DFT-r2SCAN gives Fe4Co5Ga (P63/mmc) a highest magnetic moment on any atom of 3.05 Bohr magnetons, a Js of 1.98 T, an absolute spin polarisation at the Fermi level of 100 % and an energy by which FM order is favored over the best competing order of 48 meV per magnetic atom. DFT-r2SCAN gives Al2Mn8WV3Si2 (No. 123) a highest magnetic moment on any atom of 3.30 Bohr magnetons, a Js of 1.01 T and an absolute spin polarisation at the Fermi level of 55 %.